{"compound": "Pb3Bi intermetallic", "space_group": "Cmcm, No. 63", "method": "anisotropic Eliashberg theory in PBEsol", "superconducting critical temperature Tc (anisotropic Migdal–Eliashberg) [K]": 5.1, "measured": "Pb0.75Bi0.25 (alloy, amorphous): superconducting temperature 6.9 K (film)"}
{"compound": "iridium(VI) oxide", "space_group": "Cmcm, No. 63", "method": "HSE06+D3", "magnetization M [μB/atom]": 0.0}
{"compound": "potassium hexahydridoplatinate(IV)", "space_group": "Fm-3m, No. 225", "method": "the Bethe-Salpeter equation (on r²SCAN's bands)", "Bethe-Salpeter binding energy Eb of the first singlet exciton [eV]": 1.313, "energy of the first bright exciton relative to the lowest singlet exciton [meV]": 531, "total oscillator strength of the lowest bright exciton [per nm³]": 10.24, "ΔEST [meV]": 642.6}
{"compound": "Zn2H3(BF4)", "space_group": "C2", "method": "HSE06+D3", "average volume per atom [Å3/atom]": 12}
{"compound": "Br2KO6Rb", "space_group": "R3m, No. 160", "method": "DFT-r2SCAN", "magnetization M [μB/atom]": 0.0}
{"compound": "Ba2Bi", "space_group": "I4/mmm", "method": "r²SCAN+rVV10", "magnetization M [μB/atom]": 0.0}
{"compound": "copper magnesium sulfide Cu2MgS2", "space_group": "P-3m1, No. 164", "method": "DFT-r2SCAN", "average volume per atom [Å3/atom]": 15}
{"compound": "BrCl2GeK", "space_group": "P21/m, No. 11", "method": "the Bethe-Salpeter equation (on r²SCAN's bands)", "Bethe-Salpeter binding energy Eb of the first singlet exciton [eV]": 1.013, "energy of the first bright exciton relative to the lowest singlet exciton [meV]": 31, "energy spacing from the lowest singlet exciton (S1) to the first nondark one [meV]": 31, "total oscillator strength of the lowest bright exciton [per nm³]": 4.67, "lowest bright exciton oscillator strength for optimally polarised light [per nm³]": 14.0, "ΔEST [meV]": 639.8}